AuBiF₆ (space group Immm) was studied in PBEsol, where its DOS near E_F (about ±0.4 eV) equals 0.387 states/eV per atom. Cd₃ZnPt₄La₃ (space group Cm) was studied in PET-OMAD-S (machine-learned potential), where its V/N equals 21.9 Å^3/atom. Within LDA, Ir₃Hf₂Mg (space group P4/mmm) (remark: doubtful: it includes the strain energy of another functional's geometry) is found to have an E_f of -0.82 eV per atom. AlSc₄N₃ (space group P6₃/mmc) was studied in r2SCAN+rVV10, where its DOS near E_F (about ±0.4 eV) equals 0.234 states/eV per atom. The (100) surface of Sn4GeTe5 (space group I4) (9.8 Å film) was studied in PET-OMat-S (machine-learned potential), where its surface energy per unit area equals 0.19 J/m2. Within PBEsol, TiZrBa₂O₆ (space group Fm-3m) is found to have a static dielectric constant of 101.2. Cs2K2CdAsP (space group R3m) was studied in HSE06, where its θ_D from the mean sound velocity equals 132.6 K. SiGeSb₂Se₆ (space group R3) was studied in r2SCAN (remark: doubtful: it includes the strain energy of another functional's geometry), where its E_f equals -0.32 eV per atom. Pt₂Fe (space group P6₃/mmc) was studied in r2SCAN, where its DOS near E_F (about ±0.2 eV) equals 0.636 states/eV per atom, its spin polarisation in the vicinity of the Fermi level equals -51.27 % and its largest on-site spin moment equals 3.412 μ_B. RhMnTiGe (space group F-43m) was studied in PET-OMat-S (machine-learned potential), where its V/N equals 13.4 Å^3/atom. Within PBEsol, platinum at the gold position in Au₂Nb (space group P6/mmm) (8.33% Pt) is found to have a DOS near E_F (about ±0.4 eV) of 0.319 states/eV per atom. Within HSE06, the (11-20) AlGa₃N₂P₂ surface (space group R3m) (7.0 Å film) is found to have a calculated E_g (direct) of 1.828 eV.